Computed values

According to CHGNet 0.3.0+D3(BJ) (machine-learned potential), BiSb<sub>3</sub>Te<sub>6</sub> (No. 160) (-4.5% biaxial strain in the (0001) plane) has an E<sub>strain</sub> of 6.743 meV/atom and a direction-averaged in-plane stress σ<sub>ip</sub> (positive for tension) of -0.753 GPa.

At the DFT (PBE) level, a two-dimensional (2D) nanosheet of InSe (-0.8% uniaxial strain in its plane, at right angles to a shortest lattice vector) shows an average nearest-neighbor distance of 2.677 Å, a geometric thickness (center to center of the outermost atoms) of 5.388 Å, a shortest Se–X distance (X in the first shell) of 2.677 Å, a distance from selenium to the furthest atom in its first coordination sphere of 2.682 Å and a transverse in-plane strain ε<sub>trans</sub> of 0.227 %.

At the DFT (PBE) level, NaLaZr<sub>2</sub>O<sub>6</sub> (No. 38) shows a ΔE<sub>f</sub> of -3.2 eV atom⁻¹.

According to DFT (PBEsol), In<sub>2</sub>Ga<sub>3</sub>AlP<sub>6</sub> (No. 8) (+1.6% biaxial strain in the (100) plane) has a mean atomic volume of 22 Å3/atom.

According to DFT-LDA, ZrSi (No. 194) (+1.6% biaxial strain in the (0001) plane) (remark: doubtful: the k-mesh, or the interpolation on it, may be too coarse) has a near-Fermi-level density of states (DOS, window half-width ≈ 0.2 eV) of 0.337 states/eV per atom and a mean carrier speed at the Fermi energy of 4.159 10⁵ m/s.

According to LAK, ZrNb3Si4 (Pm) has a ΔE<sub>f</sub> of -0.6 eV atom⁻¹.

According to DFT (PBEsol), SnWO<sub>5</sub> (No. 8) (at 5 GPa) has a harmonic average of the effective mass of holes over crystal directions of 4.803 m₀.

At the SevenNet-0 (machine-learned potential) level, NbTaSi4 (Pmma) shows a ΔE<sub>f</sub> of -0.5 eV atom⁻¹.

According to MACE-MPA-0 (machine-learned potential), Y<sub>4</sub>InN<sub>5</sub> (No. 166) (remark: without LO-TO splitting) has a highest Γ-point phonon frequency of 536 cm-1.

According to r2SCAN meta-GGA, Mg<sub>7</sub>ZnO<sub>8</sub> (No. 10) has a shortest Zn–X distance (X in the first shell) of 2.128 Å and a distance from zinc to the furthest atom in its first coordination sphere of 2.132 Å.

At the DFT (PBE) level, Mn<sub>2</sub>HgSn (No. 47) shows a distance from tin to the furthest atom in its first coordination sphere of 3.118 Å.

At the DFT (PBEsol) level, Nb6As5P (C2) (+1% biaxial strain in the (001) plane) shows an E<sub>strain</sub> of 3.969 meV/atom and a direction-averaged in-plane stress σ<sub>ip</sub> (positive for tension) of 3.948 GPa.